DFT results

tetragonal AgBiF4(101) (P4/mmm, no. 123), 13.0 Å film / PET-MAD-S 1.6 (machine-learned potential) / specific surface energy 0.35 J/m2
tetragonal Ru2CoAl2(001) (I4/mmm, no. 139), 14.0 Å film / HISS / computed E_gap 0.00 eV